Simulation summary

formula, symmetry, system, theory, remark, result
MgO, Fm-3m, "Sc on Mg's site next to Ti on Mg's site, charge 0, spin 3/2, about C2v symmetry, nucleus: Ti with 6 O at 2.17 to 2.23 Å, part of the defect and with the most spin", HSE06, "not checked against measurements; the sign means little, as η is near 1", nuclear quadrupole coupling constant C_Q of ⁴⁷Ti -18.2 MHz; asymmetry of the EFG tensor 0.95
reaction Co(acac)3* → Co(acac)2* + acac* on Si-terminated CoSi2(111) precovered with 16.1 Si per nm², -, "1.49 nm² cell, acac: acetylacetonate", rev-vdW-DF2, "this method missed its lab check on clean surfaces' barriers; the barrier may be far too high, as the path may not begin at the reactant's lowest pose; DFT didn't follow the whole path; it binds differently on the clean surface; the clean surface's value is doubtful", "change in transition-state energy from the clean surface, with both energies relative to the gas 0.27 eV"
"antipolar o-Hf0.5Zr0.5O2 (010) film (Pbca, freestanding, 6 cation layers thick)", -, "indexed on a 10.0 × 5.2 × 5.1 Å cell, Hf and Zr in alternate planes, with 2 × (O replaced by 2 F) on each face per 51 Å² cell", r2SCAN+rVV10, not checked against measurements, ECoN in cation layer 1 (numbered from the side with the higher vacuum level) 6.1; ECoN in cation layer 2 (numbered from the side with the higher vacuum level) 6.9; ECoN in cation layer 3 (numbered from the side with the higher vacuum level) 6.8; ECoN in cation layer 4 (numbered from the side with the higher vacuum level) 6.9; ECoN in cation layer 5 (numbered from the side with the higher vacuum level) 6.9; ECoN in cation layer 6 (numbered from the side with the higher vacuum level) 6.0
aqueous oxidation of the Si-H bond of Si-H on the dimer of a nine-atom cage cut from Si(100) and capped with H (a cluster model of silicon) by H2O2 with NH3, -, "3 further explicit waters, etchant at 1 mol/L, its parts already together, multistep oxidation", LC-ωPBE-D3(BJ)/SMD//B3LYP-D4, this method missed its lab check, Gibbs energy of activation at 25 °C taken as the largest increase from the reactants or any preceding minimum 141.2 kJ/mol; base-10 logarithm of the per-bond Eyring rate in s⁻¹ at 25 °C and a pre-associated etchant concentration of 1 mol L⁻¹ -11.9
zinc-blende GaAs, -, "defect pair of B on the Ga site and a vacant Ga site, charge -1, spin 1, about Cs symmetry, nucleus: As with 3 Ga at 2.44 to 2.46 Å, 3.78 Å from the atom with the most spin, mean of 2 alike", HSE06, -, net unpaired spin inside the atomic Voronoi polyhedron 0.369 electrons; net s-electron spin within the atom's projector augmented-wave sphere 0.023 electrons; net p-electron spin within the atom's projector augmented-wave sphere 0.186 electrons
"interstitial Co impurity in hydrogenated silicon carbonitride dielectric (amorphous SiCN:H, [H] = 21 at.%)", -, "charge +1, mean over cells", HSE06 on r2SCAN geometries, "not checked against measurements; the glass is a bond-switching model; the guest binds to a flaw of the glass in some cells; the glass settles at the lowest site, which raises the barrier; an electronic state is unsure; a lower path may be missing", barrier to diffuse 10 Å from its lowest-energy site 2.64 eV
clean germanium (100) surface with p(2×2) dimer buckling, -, "band of the skeletal bend at N bonded to two C, Ge and Hf (mixed with the skeletal bend at Ge bonded to three Ge and N; rock of CH3 bonded to C; the highest in wavenumber of 3 such; one mode per cell) at the reacting site after the step Hf(NEtMe)4 → Hf(NEtMe)3* + NEtMe*, 1.3 nm² cell", PBEsol, not checked against measurements; another conformer than in r2SCAN+rVV10; the product may have lower forms, infrared band strength per cell for out-of-plane polarisation 0.1 km/mol
W, Im-3m, "C-O pair (interstitial C and interstitial O), 108-site supercell", PBEsol on rescaled r2SCAN geometries, "not checked against measurements; the interaction reaches far, so further shells and periodic images may matter; only an order of magnitude, with no vibrational entropy", log10 of the equilibrium association constant K = [XY]/([X][Y]) in dilute solution at 100 °C (pair and free-solute concentrations per host atom) 6.8; log10 of the equilibrium association constant K = [XY]/([X][Y]) in dilute solution at 400 °C (pair and free-solute concentrations per host atom) 3.9
borophosphosilicate glass with a 3:2:14 molar ratio of boron to phosphorus to silicon (model composition Si28B6P4O75), -, "reaction B-O + HBr → B-Br + H-O of one molecule with one B-O bond, mean over 3 typical bonds", rev-vdW-DF2 on r2SCAN+rVV10 geometries, the same calculation in r2SCAN+rVV10 missed its lab check on reaction energies; the glass is a bond-switching model; at some sites the attacked bond doesn't fully break, "energy of reaction from the separated gas molecule and glass, negative when energetically favored 0.78 eV"
amorphous In-Ga oxide (In:Ga = 1:5), -, "Ga atom (bonded to 4 O and 1 H; to 4 O without the defect; 1.81 Å from the defect) at an O vacancy holding two H (charge +2; as one H on metal and a hydroxyl; the missing O was bonded to 1 In and 2 Ga; nearest metals Ga at 1.8 Å, Ga at 1.9 Å, In at 2.3 Å, Ga at 3.1 Å and Ga at 3.3 Å)", HSE06 on r2SCAN geometries, "such values missed their lab check; a learned potential made the glass; the sign means little, as η is near 1", ⁷¹Ga quadrupolar coupling constant C_Q 11.0 MHz
CHOH(ads) → CH(ads) + OH(ads) on mixed-terminated (Hf/N) HfN(100), -, -, optB88-vdW//rev-vdW-DF2, the same calculation in rev-vdW-DF2 missed its lab check, barrier height from the adsorbed reactant to the transition state 0.43 eV
gaseous B(vinyl)3, -, name: trivinylborane, binary-encounter-Bethe (BEB) theory on G0W0 levels//ωB97X-D3(BJ), not checked against measurements, electron-impact total ionization cross section (TICS) at 70 eV 17.9 Å²; electron-impact total ionization cross section (TICS) at 100 eV 17.2 Å²; electron-impact total ionization cross section (TICS) at 200 eV 13.4 Å²; electron-impact total ionization cross section (TICS) at 500 eV 7.75 Å²; electron-impact total ionization cross section (TICS) at 1000 eV 4.67 Å²
wurtzite GaN, "P6_3mc, #186", "defect pair of Cd on the Ga site and Mn on the Ga site, charge -1, spin 2, about Cs symmetry, nucleus: N with 1 Mn at 1.87 Å, 2 Ga at 1.90 Å and 1 Cd at 2.22 Å, 1.87 Å from the atom with the most spin", HSE06, -, smallest-magnitude principal value of the ¹⁴N hyperfine tensor -0.26 MHz; ¹⁴N A-tensor eigenvalue of intermediate magnitude 0.94 MHz; ¹⁴N hyperfine A-tensor eigenvalue with the largest absolute value -5.54 MHz; core-polarization contribution to the ¹⁴N isotropic hyperfine coupling constant 1.07 MHz
4H-SiC, P63mc, "S on C's site next to a vacancy of Si, on the hexagonal site of Si and the quasi-cubic site of C, net spin 1 μB at charge +1 and 2 μB at charge 0", DD-r2SCAN, the spin is unsure; may be a broken-symmetry spin state; such values missed their lab check, "energy released on relaxing charge state +1 from the equilibrium geometry of charge state 0 to its own 0.41 eV; S_HR in charge state +1, from the geometry of charge state 0 6.3; ħΩ (charge +1, +1/0 configuration coordinate) 59 meV; energy released on relaxing charge state 0 from the equilibrium geometry of charge state +1 to its own 0.33 eV; S_HR in charge state 0, from the geometry of charge state +1 5.1; ħΩ (charge 0, +1/0 configuration coordinate) 55 meV"
near-interface V_Si under pseudomorphic Ge on the (001) face of Si, -, "7.5 Å into the Si from interface 1, at a site bonded to 4 Si", HISS, one site in one model; shallow levels aren't counted, energetically favored charge state with E_F at the VBM of germanium -1 e; equilibrium charge state at E_F = E_C in Ge -2 e
α-quartz SiO2, P3221, "Al on Si's site next to Ga on Si's site, in its lowest form at each charge", r2SCAN, the supercell may bias an open shell's anisotropy; not checked against measurements, "algebraically smallest eigenvalue of P_ij, the elastic dipole tensor, in the -1 charge state with E_F at the valence-band edge (positive if the crystal expands) 0.6 eV; second-largest principal value of the elastic dipole tensor P_ij at q = -1 with the Fermi level at the valence band edge (positive sign for expansion) 3.8 eV; most positive principal value of the elastic dipole tensor for charge state -1, Fermi level pinned at the VBM (positive for an expansive defect) 7.5 eV"